Calculated properties

With r2SCAN+rVV10, we obtain for Cd₂Ti (I4/mmm, No. 139) (without spin polarization) a volumetric mass density of 8.01 g cm⁻³, a cohesive energy per atom of 2.55 eV/atom and a total density of states (TDOS) at EF of 0.788 per eV per atom.
Calculations on BiGeLaO₆ (P312, No. 149) with r2SCAN meta-GGA yield a volumetric mass density of 6.83 g cm⁻³, an E_hull (compound itself excluded from the hull) of 46 meV/atom and a cohesive energy per atom of 5.07 eV/atom.
Calculations on nickel dinitrate (Pa3̄, No. 205) with r2SCAN+U+rVV10 yield a volumetric mass density of 3.05 g cm⁻³ and an E_hull (compound itself excluded from the hull) of -130 meV/atom.
With r2SCAN+U, we obtain for Ca2Cu6Pt7AuO24 (P-1) a volumetric mass density of 9.45 g cm⁻³ and an E_hull (compound itself excluded from the hull) of 58 meV/atom.
With r2SCAN meta-GGA, we obtain for AsLiSiTe (Pca2₁, No. 29) a volumetric mass density of 3.92 g cm⁻³, an E_hull (compound itself excluded from the hull) of 46 meV/atom and a cohesive energy per atom of 3.33 eV/atom.
With r2SCAN meta-GGA, we obtain for YGe2 (Cmcm) a volumetric mass density of 6.03 g cm⁻³, an E_hull (compound itself excluded from the hull) of 31 meV/atom, a cohesive energy per atom of 4.62 eV/atom and a total density of states (TDOS) at EF of 0.42 per eV per atom.
Calculations on Ag₂CuPt₃ (R3̄m, No. 166) with r2SCAN meta-GGA yield a volumetric mass density of 15.70 g cm⁻³, an E_hull (compound itself excluded from the hull) of 7 meV/atom, a cohesive energy per atom of 4.55 eV/atom and a total density of states (TDOS) at EF of 0.39 per eV per atom.
With r2SCAN+rVV10, we obtain for Ba₃OSi (Cmcm, No. 63) a volumetric mass density of 4.73 g cm⁻³, an E_hull (compound itself excluded from the hull) of 101 meV/atom and a cohesive energy per atom of 4.21 eV/atom.
With r2SCAN+rVV10, we obtain for InGa3Sb2As2 (C2) a volumetric mass density of 5.58 g cm⁻³, an E_hull (compound itself excluded from the hull) of 34 meV/atom and a cohesive energy per atom of 3.22 eV/atom.
With r2SCAN+rVV10, we obtain for Tl3ScIn2Se6 (P-3m1) a volumetric mass density of 7.15 g cm⁻³, an E_hull (compound itself excluded from the hull) of 12 meV/atom and a cohesive energy per atom of 3.65 eV/atom.
Calculations on LiMgTiTaO6 (R3) with r2SCAN meta-GGA yield a volumetric mass density of 5.69 g cm⁻³ and a cohesive energy per atom of 6.36 eV/atom.
With r2SCAN meta-GGA, we obtain for MoHg7P13 (P-3) a volumetric mass density of 6.53 g cm⁻³, an E_hull (compound itself excluded from the hull) of 198 meV/atom and a cohesive energy per atom of 2.42 eV/atom.
With r2SCAN meta-GGA, we obtain for rhodium monoboride (P6₃/mmc, No. 194) a volumetric mass density of 9.35 g cm⁻³, an E_hull (compound itself excluded from the hull) of -64 meV/atom, a cohesive energy per atom of 6.25 eV/atom and a total density of states (TDOS) at EF of 0.13 per eV per atom.
Calculations on chalcopyrite silver aluminum disulfide (I4̄2d, No. 122) with r2SCAN+rVV10 yield a volumetric mass density of 3.94 g cm⁻³, an E_hull (compound itself excluded from the hull) of -61 meV/atom and a cohesive energy per atom of 4.17 eV/atom. In the lab, it shows a density of 3.94 g/cm³ (chalcopyrite).
Calculations on C₂La₂N (C2/m, No. 12) with r2SCAN+rVV10 yield a volumetric mass density of 5.97 g cm⁻³, an E_hull (compound itself excluded from the hull) of 42 meV/atom, a cohesive energy per atom of 6.52 eV/atom and a total density of states (TDOS) at EF of 0.31 per eV per atom.
With r2SCAN meta-GGA, we obtain for vanadia (P4̄m2, No. 115) a volumetric mass density of 3.43 g cm⁻³, an E_hull (compound itself excluded from the hull) of 14 meV/atom and a cohesive energy per atom of 5.83 eV/atom. Experimentally, V2O5 (Pmmn) has a cohesive energy of 5.6292 eV per atom (0 K). Experimentally, V2O5 (orthorhombic, Pmmn) has a density of 3.35 g/cm³.
Calculations on AlPtTa (Imma, No. 74) with r2SCAN meta-GGA yield a volumetric mass density of 14.37 g cm⁻³, an E_hull (compound itself excluded from the hull) of 68 meV/atom, a cohesive energy per atom of 6.48 eV/atom and a total density of states (TDOS) at EF of 0.49 per eV per atom.
With r2SCAN meta-GGA, we obtain for barium metagermanate (P2₁/c, No. 14) a volumetric mass density of 4.85 g cm⁻³, an E_hull (compound itself excluded from the hull) of 20 meV/atom and a cohesive energy per atom of 5.37 eV/atom. Measurements on BaGeO3 (hexagonal) find a density of 4.73 g/cm³.
With r2SCAN meta-GGA, we obtain for Y2ScO4 (Cmc21) a volumetric mass density of 5.30 g cm⁻³, an E_hull (compound itself excluded from the hull) of 100 meV/atom and a total density of states (TDOS) at EF of 0.19 per eV per atom.
Calculations on CsHf20C16Sb8 (P-3m1) with r2SCAN+rVV10 yield a volumetric mass density of 9.79 g cm⁻³, an E_hull (compound itself excluded from the hull) of 1 meV/atom, a cohesive energy per atom of 7.19 eV/atom and a total density of states (TDOS) at EF of 0.15 per eV per atom.
With r2SCAN+rVV10, we obtain for Li5MgSbSe2 (Imm2) a volumetric mass density of 3.10 g cm⁻³, an E_hull (compound itself excluded from the hull) of 47 meV/atom and a cohesive energy per atom of 3.14 eV/atom.
Calculations on CuLi₂NdOSe₂ (P4/nmm, No. 129) with r2SCAN+rVV10 yield a volumetric mass density of 5.43 g cm⁻³.
Calculations on Ba₂NiO₃ (Immm, No. 71) with r2SCAN meta-GGA yield a volumetric mass density of 6.40 g cm⁻³, an E_hull (compound itself excluded from the hull) of 40 meV/atom and a cohesive energy per atom of 5.13 eV/atom.
Calculations on O₆Sn₂Zr (Pbcn, No. 60) with r2SCAN meta-GGA yield a volumetric mass density of 6.48 g cm⁻³, an E_hull (compound itself excluded from the hull) of 31 meV/atom and a cohesive energy per atom of 5.71 eV/atom.